DFT results

DFT-r2SCAN run on Co5Al3Ge2 (space group R-3m, No. 166) finished: largest atomic moment = 0.77 μB, magnetisation = 0.31 T, size of the spin polarisation at Fermi level = 40 %, lead of parallel spins over the best other order = 29 meV per magnetic atom
DFT-HSE06 run on Ra2LaSbO6 (space group Fm-3m, No. 225) finished: theoretical least direct gap = 5.47 eV, theoretical band gap with spin-orbit coupling = 5.47 eV
DFT-r2SCAN run on (0001)-oriented InAlO3 surface (space group R-3, No. 148) finished: surface energy = 1.37 J/m2
r²SCAN+rVV10 run on (011)-oriented Cs12Ag5BiCuV5Te24 surface (space group F222, No. 22) finished: surface energy = 0.24 J/m2
DFT-r2SCAN run on rhombohedral Ca3SiO5 (space group R3m, No. 160) finished: theoretical least direct gap = 3.82 eV
DFT-r2SCAN run on SrTcO3 (space group Pnma, No. 62) finished: volume = 12.4 Å³/atom
r²SCAN+rVV10 run on ordered Mg0.25Zn0.75Te0.25S0.75 (space group Cmc2_1, No. 36) finished: formation energy = -1.00 eV/atom
DFT-r2SCAN run on GaAl2C (space group P6_3/mmc, No. 194) finished: shear modulus = 57 GPa, Young's modulus = 147 GPa